Calculations on Cd6ZnS7 in R3m with r2SCAN meta-GGA (remark: without LO-TO splitting) yield a highest zone-center phonon of 325 cm-1. Calculations on CuInY in I4mm with HSE12s yield a volume of 21.4 Å³/atom. Calculations on rutile vanadium(IV) oxide (under an applied pressure of 10 GPa) with DFT (PBEsol) yield a density of states within about 0.2 eV of the Fermi level of 0.498 states/eV per atom, a spin polarisation near the Fermi level of 69.78 % and a largest spin moment on one atom of 0.819 μB. With DFT (PBEsol), we obtain for AgHg2ScSe4 in I-42m an elastic constant C13 of 49.82 GPa, an elastic constant C33 of 62.04 GPa, an elastic constant C44 of 13.78 GPa, a Poisson's ratio (Hill average) of 0.412, a longitudinal speed of sound in a polycrystal of 3.203 km/s and a transverse speed of sound in a polycrystal of 1.236 km/s. With MACE-MPA-0 (machine-learned potential), we obtain for HfMg6O8 in Fm-3m a longitudinal speed of sound in a polycrystal of 7.170 km/s, a transverse speed of sound in a polycrystal of 4.279 km/s and an elastic Debye temperature of 637.3 K. With SCAN, we obtain for AsGa2Sb in P4/nmm (lattice parameters set to In2AsSb values) a density of states within about 0.2 eV of the Fermi level of 0.402 states/eV per atom. Calculations on GeSn in Imm2 ([010]–[100] shear strain: +1.12%) with r2SCAN meta-GGA yield an energy relative to the unstrained cell of 0.310 meV/atom and a shear stress of 0.308 GPa. With rSCAN, we obtain for HfPtSi in Imm2 (remark: doubtful: it includes the strain energy of another functional's geometry) a formation energy of -1.11 eV/atom. With DFT (PBEsol), we obtain for MgO4Zn3 in Cmmm (-2.4% [100] uniaxial strain, lateral dimensions fixed) an energy relative to the unstrained cell of 5.629 meV/atom and a uniaxial stress, positive in tension of -7.556 GPa. With r2SCAN meta-GGA, we obtain for BaGa2Pt2 in I4/mmm (lattice parameters set to BaAu2Ga2 values) a resistivity times mean free path, ρλ (along c) of 33.26 10⁻¹⁶ Ω m². With DFT (PBEsol), we obtain for Ca4N2Se in Cmcm a lowest optical phonon at the zone centre (negative if imaginary) of 74.82 cm⁻¹. Calculations on HgMnSSe in Cm with DFT (PBEsol) (remark: not the ground state) yield a density of states within about 0.4 eV of the Fermi level of 0.129 states/eV per atom, a spin polarisation near the Fermi level of -10.01 % and a largest spin moment on one atom of 4.237 μB. Calculations on AlMoW4 in P4/mmm with r2SCAN meta-GGA yield a density of 15.19 g/cm³, a mean distance to the nearest neighbour of 2.723 Å, a lattice constant a of 3.221 Å, a lattice constant c of 9.046 Å and a mean distance from the W site to its 14 nearest neighbours of 2.911 Å. With DFT (PBEsol), we obtain for F6HfMg in Fm-3m a lowest optical phonon at the zone centre (negative if imaginary) of 24.84 cm⁻¹, a mean electronic relative permittivity of 2.007, a long-wavelength refractive index (mean over directions) of 1.417 and a birefringence (extraordinary less ordinary index) of 0.000. Calculations on CoIrRuTa in Pmmm with LAK yield a formation energy of -0.32 eV/atom. Calculations on CdGe2O10Si2Zn in C2 with DFT (PBEsol) yield a mean electronic relative permittivity of 3.814 and a long-wavelength refractive index (mean over directions) of 1.953. Calculations on Pt2AuZn3 in P4/mmm with r2SCAN meta-GGA yield a lowest optical phonon at the zone centre (negative if imaginary) of 42.24 cm⁻¹. With rVV10, we obtain for 1T-vanadium(IV) selenide in P-3m1 ([1-100]–[11-20] shear strain: +1.5%) (remark: without LO-TO splitting) a highest zone-center phonon of 308 cm-1. With r2SCAN+SOC, we obtain for NaYIn2Cl6 in R3 (on the lattice of NaScIn2Cl6) a calculated smallest direct gap of 3.780 eV. Calculations on BaSrMgWO6 in F-43m with r2SCAN meta-GGA yield a lattice constant a of 8.022 Å, a density of 6.807 g/cm³, a mean distance to the nearest neighbour of 2.127 Å, a shortest distance from Mg to its first shell of neighbours of 2.081 Å and a longest distance from Mg to its first shell of neighbours of 2.081 Å. With AM05, we obtain for PtWZr6 in I4/mmm (uniaxial strain ∥ [110]: -1.6%) a density of states within about 0.2 eV of the Fermi level of 1.141 states/eV per atom. Calculations on In3N2PSc6 in C2/m with DFT (PBEsol) yield a bulk modulus of 93 GPa. With SCAN+rVV10, we obtain for CaS4Sr in P2/c an electron effective mass of 0.66 m_e. With MACE-MPA-0 (machine-learned potential), we obtain for Ba3La4O9 in R3 an elastic constant C44 of 21.28 GPa, a Poisson's ratio (Hill average) of 0.342, a longitudinal speed of sound in a polycrystal of 4.662 km/s, a transverse speed of sound in a polycrystal of 2.284 km/s and an elastic Debye temperature of 280.8 K. Calculations on Ca4Mg2SbAsBi2 in Cm with r2SCAN meta-GGA yield a density of 4.683 g/cm³, a mean distance to the nearest neighbour of 2.949 Å, a lattice constant a of 17.54 Å, a lattice constant b of 4.610 Å, a lattice constant c of 7.224 Å and a β of the conventional cell of 90.29 °. Calculations on N3Ta2V in Cm with HSE06 hybrid DFT yield a calculated band gap of 0.00 eV. With PBEsol+D3, we obtain for InAl3Sb4 in Pmm2 (+1.6% uniaxial strain along [100]) a calculated band gap of 0.93 eV. With rVV10, we obtain for Mo2SSe7V2 in P3m1 a density of states within about 0.4 eV of the Fermi level of 0.246 states/eV per atom, a spin polarisation near the Fermi level of -31.73 %, a shear modulus (Hill average) of 26.49 GPa, a Young's modulus (Hill average) of 66.93 GPa, an elastic constant C11 of 149.3 GPa and an elastic constant C12 of 44.28 GPa. With TASK, we obtain for bromargyrite (silver monobromide) a calculated band gap of 2.25 eV. When AgBr (Fm-3m) is measured, the band gap is 2.68 eV (indirect). Calculations on Cu2Se2SiTe2Zn in Fmm2 (uniaxial strain ∥ [001]: +2%) with r2SCAN meta-GGA yield a volume of 23.9 Å³/atom. With HSE06 hybrid DFT, we obtain for BiCa in P63/mmc (under biaxial strain of +0.8% in the (0001) plane) a mean in-plane stress, positive in tension of 0.691 GPa. With DFT-LDA, we obtain for As2In4NP in R3m a formation energy of -0.05 eV/atom.